Task: estimate the DD-PBE0 on HSE06 geometries result for F on N's site next to Li on Ga's site in wurtzite GaN (space group P63mc) (charge +1, spin 1/2, about Cs symmetry, nucleus: Ga with 4 N at 1.93 to 1.94 Å, 1.94 Å from the atom with the most spin).
Answer: quadrupole coupling eQVzz/h of ⁶⁹Ga 7.81 MHz and net spin on the atom (in its Voronoi cell) -0.003 electrons

Q: What does HSE06 give for Be on Ga's site next to Mg on Ga's site in β-Ga2O3 (space group C2/m) (charge -1, spin 1/2, on the Ga site with 4 O at a mean 1.84 Å and the Ga site with 6 O at a mean 2.00 Å, about C1 symmetry, nucleus: Ga with 4 O at 1.81 to 1.91 Å, 1.91 Å from the atom with the most spin)?
A: The quadrupole coupling eQVzz/h of ⁶⁹Ga is 28.9 MHz, the field-gradient asymmetry η is 0.86, the net spin on the atom (in its Voronoi cell) is -0.007 electrons, the net s spin on the atom (in its PAW sphere) is -0.005 electrons, the net p spin on the atom (in its PAW sphere) is -0.010 electrons and the net d spin on the atom (in its PAW sphere) is 0.004 electrons.